According to r2SCAN with HSE06 band edges, a S vacancy (V_S) in Th2S5 (Pbcn, No. 60) (site 8d at 0.1 0.4 0.15) (remark: further charges may be stable) has a (0/2+) transition level above the valence band of 0.30 eV and a (0/2+) transition level below the conduction band of 2.43 eV.
According to r2SCAN, the interchange of one Mg atom and one Zn atom in ordered Mg0.5Zn0.5Se0.5S0.5 (R3m, No. 160) (charge: 0) has a formation energy of a close antisite pair of 0.15 eV.